[DFT (r2SCAN)] HfZr5 (space group P6/mmm), neutral Hf vacancy, Hf-rich (remark: ends as Zr on Hf's site beside a vacancy of Zr): formation energy = 2.0 eV
[r²SCAN+rVV10] KRuCl4 (space group P-1): magnetic moment = 0.0 μB/atom
[r²SCAN+rVV10 shifted to the HSE06 gap] CsTlRuCl6 (space group P312): refractive index at 589 nm = 0.69
[hybrid DFT (HSE06)] AgCuCdSnSe4 (space group I-4), N-on-Se substitution: transition level above valence band (0/-1) = 0.15 eV, transition level below conduction band (0/-1) = 0.46 eV
[DFT (r2SCAN)] Mg2Pt2Ga3 (space group C2/m): field gradient Vzz (Pt) = 11.5 ×10²¹ V/m², field gradient's asymmetry (Pt) = 0.93
[DFT (r2SCAN)] LaIr4Si2 (space group P42/mnm): quadrupole coupling size (Ir) = 244 MHz, highest NQR line (Ir) = 123 MHz, field gradient's asymmetry (Si) = 0.11
[r²SCAN with HSE06 band edges] Aurivillius-phase Bi2W2O9 (space group Pbcn), Bi self-interstitial: transition level below conduction band (+3/+1) = 1.04 eV
[DFT (r2SCAN)] Sr3Al2MoO9 (space group P-3m1): hole polaron mass = 3.7 m_e
[DFT (r2SCAN)] K4AuO4 (space group I4/m), 197Au Mössbauer parameters: quadrupole splitting (Au) = 0.96 mm/s, field gradient Vzz (Au) = 9.06 ×10²¹ V/m², field gradient's asymmetry (Au) = 0.00
[r²SCAN with spin–orbit coupling] Nb3TeCl7 (space group P-3m1) (remark: The undoped crystal's own electrons and holes change the coefficient by 10 μV/K or more up to 10¹⁸ per cm³ at 600 K and up to 10²⁰ at 900 K, and the second set's often at heavier doping and lower temperature too. Those values, of which some even have their sign reversed, hang on the gap, and on giving electrons and holes the same relaxation time. r2SCAN usually makes a gap too narrow. HSE06 gives these bands a gap of 1.57 eV; The holes are so heavy that they may hop rather than move in bands, which the calculation assumes): undoped Seebeck coefficient (600 K) = -140 μV/K
[DFT (r2SCAN)] ZnTiNb2O8 (space group P2): rms displacement at 298 K (Nb, a) = 0.064 Å, rms displacement at 298 K (Nb, b) = 0.065 Å, rms displacement at 298 K (Nb, c) = 0.068 Å, rms displacement at 298 K (O, a) = 0.079 Å, rms displacement at 298 K (O, b) = 0.080 Å, rms displacement at 298 K (O, c) = 0.077 Å
[DFT (r2SCAN)] Ag3PdF7 (space group Cm): rms displacement along one axis at 298 K (Ag) = 0.148 Å, rms displacement along one axis at 298 K (Pd) = 0.104 Å, rms displacement along one axis at 298 K (F) = 0.156 Å
[DFT (r2SCAN)] BaSr2Au6 (space group P6/mmm): field gradient Vzz (Au) = 27.0 ×10²¹ V/m², field gradient's asymmetry (Au) = 0.18, quadrupole coupling size (Au) = 357 MHz, highest NQR line (Au) = 179 MHz
[DFT (r2SCAN)] Zr2IrAl8 (space group P4/mmm), 193Ir Mössbauer spectrum: quadrupole splitting (Ir) = 1.92 mm/s, field gradient Vzz (Ir) = 12.5 ×10²¹ V/m², field gradient's asymmetry (Ir) = 0.00
[DFT (r2SCAN)] wurtzite-derived ZnTiN2: rms displacement along one axis at 0 K (Zn) = 0.042 Å, rms displacement along one axis at 0 K (Ti) = 0.038 Å, rms displacement along one axis at 0 K (N) = 0.053 Å
[r²SCAN with spin–orbit coupling] HfCo3Al2 (space group P-3m1): magnetic anisotropy constant = 0.23 MJ/m³, magnetic anisotropy energy = 0.037 meV per magnetic atom
[r²SCAN+rVV10] TaSb2(001)/B(10-11) junction: interface dipole = -1.24 eV
[DFT (r2SCAN)] CrRh3 (space group Pm-3m), Cr 2p core level, reference: chromium, in space group 229: binding energy from the Fermi level = 573.31 eV
[OFR2] C15 MgCu2: isotropic shear modulus = 42.8 GPa, isotropic Young's modulus = 113 GPa, isotropic Poisson's ratio = 0.322, elastic constant C11 = 150 GPa, elastic constant C12 = 83.6 GPa, elastic constant C13 = 83.6 GPa [experiment: shear modulus 36 GPa (Voigt average from measured stiffnesses), C11 123 GPa, C12 71.7 GPa]
[DFT (r2SCAN)] RhPd3Pt4 (space group I4/mmm): field gradient Vzz (Pt) = -0.64 ×10²¹ V/m², field gradient's asymmetry (Pt) = 0.75
[DFT (r2SCAN)] La2PtAg (space group P21/m): field gradient Vzz (Pt) = 15.3 ×10²¹ V/m², field gradient's asymmetry (Pt) = 0.55
[DFT (r2SCAN)] LaAuO3 (space group Pbcm): field gradient Vzz (Au) = 20.0 ×10²¹ V/m², field gradient's asymmetry (Au) = 0.04
[r²SCAN+U] La2MgMnO6 (space group R-3), T = 600 K: lattice thermal conductivity (a) = 1.6 W/(m K), lattice thermal conductivity (b) = 1.6 W/(m K), lattice thermal conductivity (c) = 1.8 W/(m K)
[r²SCAN with spin–orbit coupling] Zr3MnNi8 (space group R3m): orbital moments (spins along c, Mn) = 0.009 μB, orbital moments (spins along a, Mn) = 0.014 μB
[r²SCAN with spin–orbit coupling] Sc2FePd (space group P4/mmm): orbital moments (spins along a, Fe) = 0.057 μB
[PBE0] beta-Ga2O3 (space group C2/m), Zr on Ga's site next to a vacancy of O: transition level above valence band (+1/0) = 4.47 eV
[HSE06 with spin–orbit coupling] Sn5Se7 (space group C2/m): undoped Seebeck coefficient (best conducting, 300 K) = -1 μV/K
[r²SCAN+rVV10] Mg4MnSe5 (space group I-4): rms displacement at 298 K (Mg, c) = 0.125 Å, rms displacement at 298 K (Mg, perpendicular to c) = 0.125 Å, rms displacement at 298 K (Mn, c) = 0.125 Å, rms displacement at 298 K (Mn, perpendicular to c) = 0.125 Å, rms displacement at 298 K (Se, c) = 0.116 Å, rms displacement at 298 K (Se, perpendicular to c) = 0.116 Å
[r²SCAN+rVV10 with HSE06 band edges] BiOBr monolayer in contact with Cu(111) (remark: this method failed a lab check: a barrier's change between two contacts, against spectra): electron barrier = -0.479 eV
[r²SCAN with spin–orbit coupling] Ca2MnIr3Si4 (space group P-4m2): orbital moments (spins along c, Ca) = -0.003 μB, orbital moments (spins along c, Mn) = 0.042 μB, orbital moments (spins along a, Ca) = 0.000 μB
[DFT (r2SCAN)] SrCu2(BO3)2 (space group I-42m), T = 300 K: median speed (heat carriers along the best direction) = 2.0 km/s
[DFT (r2SCAN)] Sr2CaIr (space group Pnma), 193Ir Mössbauer spectrum: quadrupole splitting (Ir) = 0.92 mm/s, field gradient Vzz (Ir) = 5.83 ×10²¹ V/m², field gradient's asymmetry (Ir) = 0.34